Formula & System & Functional & Remark & Δγ_GB (specific resistance change from the clean GB) [fΩ m²] & Specific resistance [fΩ m²] & Mean electron reflection probability [%] & Specific Landauer conductance (per unit area) [×10¹⁵ S/m²] \\
\hline
Mg-decorated Σ9 (221)[1-10] symmetric tilt grain boundary in fcc Ir & substituting for Ir, 1.13 solute atoms per nm² & r2SCAN + Landauer transport & this method missed its lab check on pure metals' clean boundaries; may not be converged & 0.082 & 0.716 & 58.3 & 0.8147 \\